DFT results

Within DFT (r2SCAN), Ba3Ta4O12 (#123) is found to have a bulk modulus of 205 GPa.
Within r2SCAN+U, Ni17Rh2O20 (#2) is found to have a formation energy of -1.16 eV/atom.